Calculated properties

PBEsol with a finer k-mesh on r2SCAN+rVV10 geometries gives a wurtzite-phase Al₀.₆₇Sc₀.₃₃N(0001) layer between two platinum (111) contacts held at the same potential (8 cation planes thick, ordered alloy with zigzag chains of the rarer cation, fcc Pt strained to fit the film, abrupt single-domain model, with Sc in place of all the outermost cations at its top interface, at the top electrode) (remark: the same calculation in r2SCAN+rVV10 missed its lab check; a band edge may be pinned at the Fermi level; includes any change in the interface's bonding) an electron barrier change ΔΦ_n upon polarization switching (away from the electrode minus toward it) of -0.69 eV.
spin-polarized r2SCAN+rVV10 on geometries relaxed without spin predicts that a shorted capacitor of polar (Pca21) Hf0.5Zr0.5O2 (001) between LaO-ended LaNiO3(001) electrodes (8 cation planes thick, ordered alloy, cubic perovskite LaNiO3 strained to fit the film, abrupt single-domain model, polarization counted from cubic fluorite) (remark: the same calculation in r2SCAN+rVV10 missed its lab check; the electrode is strained by up to 6.2%; an electrode reconstructed; includes any change in the interface's bonding) has an electron barrier change ΔΦ_n upon polarization switching (away from the electrode minus toward it) of 0.36 eV.
LDA on r2SCAN+rVV10 geometries predicts that a shorted capacitor of polar (Pca21) Hf0.5Zr0.5O2 (001) between Ti-ended TiN(111) electrodes (8 cation planes thick, ordered alloy, rock-salt TiN strained to fit the film, abrupt single-domain model, polarization counted from cubic fluorite, with 1 O removed for each outermost cation at its top interface, at the top electrode) (remark: the same calculation in r2SCAN+rVV10 missed its lab check; a band edge is near the Fermi level in r2SCAN+rVV10, so carriers may spill into the film; electrons in the film probably pin an interface's barrier; includes any change in the interface's bonding) has an electron barrier change ΔΦ_n upon polarization switching (away from the electrode minus toward it) of 0.75 eV.
TASK on r2SCAN+rVV10 geometries gives a shorted capacitor of polar (Pca21) Hf0.5Zr0.5O2 (001) between Mo(110) electrodes (8 cation planes thick, ordered alloy, bcc Mo strained to fit the film, abrupt single-domain model, polarization counted from cubic fluorite, with W in place of the metal of the electrode's first plane at its top interface, at the bottom electrode) (remark: the same calculation in r2SCAN+rVV10 missed its lab check; includes any change in the interface's bonding) an electron barrier change ΔΦ_n upon polarization switching (away from the electrode minus toward it) of -0.02 eV.
PBEsol on r2SCAN+rVV10 geometries gives a shorted capacitor of polar (Pca21) Hf0.5Zr0.5O2 (111) between Ir(111) electrodes (6 cation planes thick, ordered alloy, fcc Ir strained to fit the film, abrupt single-domain model, polarization counted from cubic fluorite, with 1/2 O removed and 1/2 F added for each outermost cation at its top interface, at the top electrode) (remark: the same calculation in r2SCAN+rVV10 missed its lab check; includes any change in the interface's bonding) an electron barrier change ΔΦ_n upon polarization switching (away from the electrode minus toward it) of -0.21 eV.
r2SCAN+rVV10 gives a polar Pca2_1 HfO₂(001) slab between the (110) faces of two tungsten electrodes shorted together (8 cation planes thick, bcc W strained to fit the film, abrupt single-domain model, polarization counted from cubic fluorite, with 1/2 H added for each outermost cation at its top interface, at the top electrode) (remark: this method missed its lab check; includes any change in the interface's bonding) an electron barrier change ΔΦ_n upon polarization switching (away from the electrode minus toward it) of -0.16 eV and an effective screening length of the electrodes of -0.012 Å.
PBEsol with a finer k-mesh on r2SCAN+rVV10 geometries predicts that a polar Pca2_1 HfO₂(001) slab between the (110) faces of two molybdenum electrodes shorted together (8 cation planes thick, bcc Mo strained to fit the film, abrupt single-domain model, polarization counted from cubic fluorite, with 1 O removed for each outermost cation at its top interface, at the top electrode) (remark: the same calculation in r2SCAN+rVV10 missed its lab check; includes any change in the interface's bonding) has an electron barrier change ΔΦ_n upon polarization switching (away from the electrode minus toward it) of 0.92 eV.
PBEsol with a finer k-mesh on r2SCAN+rVV10 geometries gives a polar Pca2_1 ZrO₂(111) slab between the (0001) faces of two ruthenium electrodes shorted together (6 cation planes thick, hcp Ru strained to fit the film, abrupt single-domain model, polarization counted from cubic fluorite, with 1/2 O added for each outermost cation at its top interface, at the top electrode) (remark: the same calculation in r2SCAN+rVV10 missed its lab check; includes any change in the interface's bonding) an electron barrier change ΔΦ_n upon polarization switching (away from the electrode minus toward it) of -0.10 eV.
PBEsol with a finer k-mesh on r2SCAN+rVV10 geometries gives a short-circuited Au(001)/PbTiO₃(001)/Au(001) capacitor with a tetragonal P4mm film (17 cation planes thick, TiO₂-terminated, fcc Au electrodes strained to the film, abrupt single-domain model) (remark: the same calculation in r2SCAN+rVV10 missed its lab check; the electrode is strained by up to 5.7%; sensitive to the k-mesh; a band edge is near the Fermi level in r2SCAN+rVV10, so carriers may spill into the film; includes any change in the interface's bonding) an electron barrier change ΔΦ_n upon polarization switching (away from the electrode minus toward it) of 0.93 eV.
PBEsol with a finer k-mesh on r2SCAN+rVV10 geometries gives a shorted capacitor of polar (Pca21) Hf0.5Zr0.5O2 (111) between Pt(111) electrodes (6 cation planes thick, ordered alloy, fcc Pt strained to fit the film, abrupt single-domain model, polarization counted from cubic fluorite, with Al in place of all the outermost cations and 1/2 O removed for each outermost cation at its top interface, at the bottom electrode) (remark: the same calculation in r2SCAN+rVV10 missed its lab check; an electrode reconstructed; includes any change in the interface's bonding) an electron barrier change ΔΦ_n upon polarization switching (away from the electrode minus toward it) of 0.09 eV.
PBEsol with a finer k-mesh on r2SCAN+rVV10 geometries gives a polar Pca2_1 Hf₀.₅Zr₀.₅O₂(111) slab between the (0001) faces of two ruthenium electrodes shorted together (6 cation planes thick, ordered alloy, hcp Ru strained to fit the film, abrupt single-domain model, polarization counted from cubic fluorite, with Ta in place of the metal of the electrode's first plane at its top interface, at the bottom electrode) (remark: the same calculation in r2SCAN+rVV10 missed its lab check; an electrode reconstructed; includes any change in the interface's bonding) an electron barrier change ΔΦ_n upon polarization switching (away from the electrode minus toward it) of -0.25 eV.